ThAuAl2 (space group Cmcm) by the bands' velocities (r²SCAN, with PBEsol's spin-orbit correction) → Drude plasma frequency from r2SCAN, SOC-corrected where applicable 3.83 eV